Calculated properties

Hf-Pt-Pd-Cu compound HfPtPdCu in I-4m2, (100) surface, t_film = 5.9 Å by r2SCAN+SOC → E_surf 2.23 J m-2
HgPb2Br4 in C2/m, (001) surface, 21.7 Å film by r2SCAN+rVV10 → E_surf 0.31 J m-2
zirconium germanide ZrGe3 in Cmcm, (001) surface, t_film = 9.6 Å by DFT-r2SCAN → E_surf 1.06 J m-2
Sc-Nb-Zn compound Sc2NbZn in P4/mmm, (110) surface, t_film = 6.5 Å by DFT-HSE06 (remark: doubtful: it includes the strain energy of another functional's geometry) → E_surf 1.34 J m-2
Y2SiSe (110) surface in I41/amd, t_film = 8.1 Å by DFT-PBEsol → E_surf 1.40 J m-2
Hf-Mo-Pd compound Hf3Mo2Pd in Cmmm, (010) surface, t_film = 6.9 Å by MACE-MPA-0 (machine-learned potential) → E_surf 2.34 J m-2
Ca8PN4 (001) surface in F-43m, t_film = 5.2 Å by DFT-r2SCAN (remark: doubtful: it includes the strain energy of another functional's geometry) → E_surf 0.52 J m-2
strontium telluride SrTe2 in I4/mcm, (100) surface, t_film = 13.8 Å by PET-MAD-S 1.6 (machine-learned potential) → E_surf 0.45 J m-2
NaBi3O4Br2 (110) surface in Amm2, t_film = 3.9 Å by r2SCAN+D4 (remark: doubtful: it includes the strain energy of another functional's geometry) → E_surf 0.56 J m-2
Pt-Ni compound PtNi8 in I4/mmm, (100) surface, t_film = 11.2 Å by DFT-r2SCAN → E_surf 2.36 J m-2
Y-Ir-Ga compound Y2Ir3Ga in P63/mmc, (10-10) surface, t_film = 4.7 Å by DFT-r2SCAN → E_surf 1.91 J m-2
Pt3Au2Cu4 in C2/m, (100) surface, 8.0 Å film by DFT-PBEsol → E_surf 1.90 J m-2
beryllium thallium chloride BeTlCl3 in C2/m, (110) surface, t_film = 13.5 Å by DFT-PBEsol → E_surf 0.10 J m-2
Ca-Pd-Au compound Ca3Pd2Au7 in C2/m, (100) surface, t_film = 13.5 Å by DFT-PBEsol → E_surf 1.06 J m-2
Ir-Pt-Ni compound IrPt3Ni3 in R-3, (10-11) surface, t_film = 11.0 Å by PET-OMat-S (machine-learned potential) → E_surf 2.40 J m-2
strontium silver aluminum silicide SrAgAl2Si in Imm2, (010) surface, t_film = 10.9 Å by r2SCAN+SOC → E_surf 0.94 J m-2
Au-Cu-Sn compound Au2Cu2Sn in P4/mbm, (100) surface, t_film = 13.8 Å by DFT-r2SCAN → E_surf 0.96 J m-2
Co2CuSn4 in R-3m, (0001) surface, 8.7 Å film by SevenNet-0 (machine-learned potential) → E_surf 0.65 J m-2
Bi2O2S (100) surface in Pnnm, t_film = 7.6 Å by SOGGA (remark: doubtful: it includes the strain energy of another functional's geometry) → E_surf 0.59 J m-2
CdHg3ZnTe5 in R3m, (11-20) surface, 6.8 Å film by DFT-r2SCAN → E_surf 0.20 J m-2
Y3Te2S2 (001) surface in C2/m, t_film = 14.4 Å by PET-OMat-S (machine-learned potential) → E_surf 0.29 J m-2
V-Sn compound V2Sn in I4/mmm, (100) surface, t_film = 4.8 Å by DFT (LDA) (remark: doubtful: it includes the strain energy of another functional's geometry) → E_surf 2.27 J m-2
NpOS in P4/nmm, (100) surface, 9.4 Å film by DFT-r2SCAN (remark: doubtful: it includes the strain energy of another functional's geometry) → E_surf 0.72 J m-2
Mg-Ti-Au-Ag compound MgTiAuAg in F-43m, (110) surface, t_film = 6.8 Å by EAM (force field) → E_surf 0.89 J m-2
Co-Zn-Sn compound CoZnSn in Ama2, (010) surface, t_film = 8.1 Å by DFT-PBEsol → E_surf 1.37 J m-2
ZnAlNO in Pca21, (100) surface, 11.0 Å film by OFR2 (remark: doubtful: it includes the strain energy of another functional's geometry) → E_surf 1.70 J m-2
Sr-Rh-Ag compound Sr6Rh2Ag in P-31m, (11-20) surface, t_film = 7.4 Å by DFT-HSE06 (remark: doubtful: it includes the strain energy of another functional's geometry) → E_surf 0.48 J m-2
osmium bismuth selenide OsBiSe in P21/c, (010) surface, t_film = 12.8 Å by DFT-r2SCAN → E_surf 0.98 J m-2
strontium gold phosphide SrAuP in I-4m2, (100) surface, t_film = 4.3 Å by r2SCAN+SOC (remark: doubtful: it includes the strain energy of another functional's geometry) → E_surf 0.94 J m-2
cesium potassium sulfide CsKS in P4/nmm, (100) surface, t_film = 7.6 Å by PET-MAD-S 1.6+D3(BJ) (machine-learned potential) → E_surf 0.40 J m-2
BaTiO3 in P21/m, (001) surface, 6.3 Å film by r2SCAN+rVV10+SOC (remark: doubtful: it includes the strain energy of another functional's geometry) → E_surf 0.46 J m-2
scandium zinc nitride Sc3ZnN in R-3c, (10-10) surface, t_film = 3.5 Å by DFT-PBEsol → E_surf 1.67 J m-2